First-principles data

PBEsol run on orthorhombic HgMg2S2Te (Cmc2_1, no. 36) finished: electron effective mass m* = 0.18 mₑ
HLE17 run on trigonal Ta2MgBa3O9 (P-3m1, no. 164), under an applied pressure of 9 GPa finished: electron effective mass m* = 0.85 mₑ
LDA run on trigonal MnCs2F6 (P-3m1, no. 164), biaxially strained by -2% in the (0001) plane (remark: doubtful) finished: electron effective mass m* = 6.80 mₑ
optPBE-vdW run on rhombohedral BiKSTe (R3m, no. 160) finished: electron effective mass m* = 0.18 mₑ
HSE06 run on MgAgGaSe3 (Cm) finished: electron effective mass m* = 0.16 mₑ
TASK run on rhombohedral COS (R3m, no. 160), biaxially strained by -1% in the (10-10) plane (remark: doubtful) finished: electron effective mass m* = 2.95 mₑ
r²SCAN run on rhombohedral Cd6MgS7 (R3m, no. 160), biaxially strained by -0.75% in the (0001) plane finished: electron effective mass m* = 0.18 mₑ
r²SCAN+rVV10 run on orthorhombic ZnMg3CsPAs2 (Pmm2, no. 25), biaxially strained by -1% in the (010) plane finished: electron effective mass m* = 0.32 mₑ
r²SCAN run on monoclinic Cd2Ag4SiGeS8 (Pm, no. 6) finished: electron effective mass m* = 0.20 mₑ
PBEsol run on CuAgC4N6 (Amm2) finished: electron effective mass m* = 0.38 mₑ
GLLB-SC run on alpha-quartz GeO2 (P3_121, no. 152), +1.5% uniaxial deformation along [1-100] finished: electron effective mass m* = 0.48 mₑ
PBEsol run on monoclinic Mo4ZrHfO16 (C2, no. 5), biaxially strained by -1% in the (001) plane finished: electron effective mass m* = 1.60 mₑ